Formula, System, Theory, Remark, Indium-115 isotropic HFC constant [MHz], Axial hyperfine parameter b for indium-115 (with A∥ = a + 2b) [MHz]
bixbyite In2O3, "Ti–O defect pair (Ti_In–O_i), charge 0, spin 1/2, on the In site with 6 O at a mean 2.19 Å, about C1 symmetry, nucleus: In with 6 O at 2.12 to 2.20 Å, 3.76 Å from the atom with the most spin", HSE06 hybrid DFT, this charge is never the stable one; the isotropic part lacks core polarization, -47.2, 1.98